First-principles data

TM predicts that Ni7Si (space group Fm-3m) has an average DOS within approximately ±0.2 eV of the Fermi level of 1.124 states/eV per atom, a spin polarisation near the Fermi level of -62.03 % and a largest atomic spin magnetic moment of 0.629 μB.
N12 gives HfZrAg (space group P4/nmm) an average DOS within approximately ±0.2 eV of the Fermi level of 0.617 states/eV per atom, an isotropic shear modulus μ (Hill approximation) of 45.67 GPa, a modulus of elasticity (Hill average) of 120.7 GPa, an elastic stiffness coefficient c11 of 181.1 GPa, an elastic stiffness coefficient c12 of 52.42 GPa and an elastic stiffness coefficient c13 of 101.2 GPa.
DFT-LDA gives NbS (space group P-6m2) an average DOS within approximately ±0.2 eV of the Fermi level of 0.577 states/eV per atom and a mean carrier speed at the Fermi energy of 5.963 10⁵ m/s.
GGA-PBEsol predicts that AgCuPS4 (space group I-4) (+0.75% biaxial strain in the (001) plane) (remark: doubtful: the average over energy may be far from the value at the Fermi level itself, and can even change the other way) has an average DOS within approximately ±0.2 eV of the Fermi level of 0.635 states/eV per atom.
rSCAN gives BaAlBr6 (space group Fm-3m) (at 6 GPa) an average DOS within approximately ±0.2 eV of the Fermi level of 0.982 states/eV per atom.
r2SCAN-L gives BaAu2As2 (space group P21/m) an average DOS within approximately ±0.2 eV of the Fermi level of 0.408 states/eV per atom.
HSE predicts that Co7Ga (space group I4/mmm) has an average DOS within approximately ±0.2 eV of the Fermi level of 0.381 states/eV per atom, a spin polarisation near the Fermi level of -39.22 % and a largest atomic spin magnetic moment of 2.017 μB.
GGA-PBEsol gives CoAg (space group R-3m) (+1.6% biaxial strain in the (0001) plane) an average DOS within approximately ±0.2 eV of the Fermi level of 1.183 states/eV per atom, a mean carrier speed at the Fermi energy of 3.114 10⁵ m/s, a spin polarisation near the Fermi level of -75.19 %, a largest atomic spin magnetic moment of 1.767 μB, an E_MCA (positive: easy axis, negative: easy plane) of -0.085 meV per atom and a volumetric magnetocrystalline anisotropy Kmc (positive for easy axis, negative for easy plane) of -0.975 MJ/m³.
r²SCAN gives IrMn7 (space group Fm-3m) (+0.5% uniaxial strain along [001]) an average DOS within approximately ±0.2 eV of the Fermi level of 0.730 states/eV per atom, a spin polarisation near the Fermi level of -44.04 % and a largest atomic spin magnetic moment of 3.805 μB.
v2-sregTM gives TiTaNbMo6 (space group P312) (-0.75% biaxial strain in the (0001) plane) an average DOS within approximately ±0.2 eV of the Fermi level of 0.676 states/eV per atom.
GGA-PBEsol predicts that WCoCu (space group I4mm) (on the lattice of WRuCu) has an average DOS within approximately ±0.2 eV of the Fermi level of 0.742 states/eV per atom and a mean carrier speed at the Fermi energy of 1.539 10⁵ m/s.
GGA-PBEsol gives TiNbCo5Pt (space group Pmm2) (remark: doubtful: the average over energy may be far from the value at the Fermi level itself, and can even change the other way) an average DOS within approximately ±0.2 eV of the Fermi level of 0.947 states/eV per atom.
r2SCAN+rVV10 gives Fe4Pt3Pd (space group Pmmm) an average DOS within approximately ±0.2 eV of the Fermi level of 0.619 states/eV per atom, a spin polarisation near the Fermi level of -55.49 % and a largest atomic spin magnetic moment of 3.248 μB.
HSE03 predicts that CoPtAg2Al4 (space group P4mm) has an average DOS within approximately ±0.2 eV of the Fermi level of 0.222 states/eV per atom, a spin polarisation near the Fermi level of -1.92 % and a largest atomic spin magnetic moment of 1.282 μB.
HSEsol predicts that Sc4RuCo (space group I422) (at 4 GPa) has an average DOS within approximately ±0.2 eV of the Fermi level of 0.659 states/eV per atom, an isotropic shear modulus μ (Hill approximation) of 20.98 GPa, a modulus of elasticity (Hill average) of 59.39 GPa, an elastic stiffness coefficient c11 of 185.2 GPa, an elastic stiffness coefficient c12 of 113.9 GPa and an elastic stiffness coefficient c13 of 58.31 GPa.
DFT-LDA predicts that Zr3NbFe2 (space group P4/mmm) (on the lattice of Ti3NbFe2) has an average DOS within approximately ±0.2 eV of the Fermi level of 0.729 states/eV per atom.
r²SCAN gives CuGeAsSe (space group R3m) an average DOS within approximately ±0.2 eV of the Fermi level of 0.133 states/eV per atom.
vdW-DF-cx predicts that BaMn2NP (space group Cmcm) (at 10 GPa) (remark: not the ground state) has an average DOS within approximately ±0.2 eV of the Fermi level of 0.781 states/eV per atom, a spin polarisation near the Fermi level of -12.38 % and a largest atomic spin magnetic moment of 0.793 μB.
BLYP predicts that Ti2RuFeO6 (space group Cm) has an average DOS within approximately ±0.2 eV of the Fermi level of 0.305 states/eV per atom, a spin polarisation near the Fermi level of -74.04 % and a largest atomic spin magnetic moment of 3.584 μB.
HSE predicts that Fe2CoAl2Ga2 (space group Fmmm) (-1.5% biaxial strain in the (001) plane) has an average DOS within approximately ±0.2 eV of the Fermi level of 0.174 states/eV per atom.
GGA-PBEsol predicts that PdSi2 (space group C2/m) has an average DOS within approximately ±0.2 eV of the Fermi level of 0.261 states/eV per atom.
revTPSS predicts that Sr3PtIn3Sn2 (space group P-62m) (+1% uniaxial strain along [0001], other dimensions held) has an average DOS within approximately ±0.2 eV of the Fermi level of 0.384 states/eV per atom.
r²SCAN gives Ir3Cu2 (space group R-3m) an average DOS within approximately ±0.2 eV of the Fermi level of 0.898 states/eV per atom.
SCAN+rVV10 gives SnSe (space group Pm-3m) (on the lattice of PbSe) an average DOS within approximately ±0.2 eV of the Fermi level of 0.457 states/eV per atom and a mean carrier speed at the Fermi energy of 6.003 10⁵ m/s.
HSE predicts that TaSb (space group P213) has an average DOS within approximately ±0.2 eV of the Fermi level of 0.548 states/eV per atom, an isotropic shear modulus μ (Hill approximation) of 73.22 GPa, a modulus of elasticity (Hill average) of 190.9 GPa, an elastic stiffness coefficient c11 of 262.5 GPa, an elastic stiffness coefficient c12 of 112.2 GPa and an elastic stiffness coefficient c44 of 71.93 GPa.
HSE predicts that Ca2PdPtAu2Al4 (space group Amm2) has an average DOS within approximately ±0.2 eV of the Fermi level of 0.423 states/eV per atom.
r²SCAN gives NiAs-type VS (space group P63/mmc) (at 7.5 GPa) an average DOS within approximately ±0.2 eV of the Fermi level of 0.686 states/eV per atom and a mean carrier speed at the Fermi energy of 3.869 10⁵ m/s.
HSE gives WCo2 (space group C2/m) an average DOS within approximately ±0.2 eV of the Fermi level of 0.587 states/eV per atom.
rMGGAC predicts that HfZr3Sb2P2 (space group P3m1) (-1.5% biaxial strain in the (10-10) plane) has an average DOS within approximately ±0.2 eV of the Fermi level of 0.231 states/eV per atom.
WC gives TiNbSb (space group P4/nmm) an average DOS within approximately ±0.2 eV of the Fermi level of 0.617 states/eV per atom.
vdW-DF3-opt1 gives La6Pt2Au (space group P-31m) an average DOS within approximately ±0.2 eV of the Fermi level of 1.472 states/eV per atom.
SG4 gives W5Ta (space group P4/mmm) an average DOS within approximately ±0.2 eV of the Fermi level of 0.396 states/eV per atom.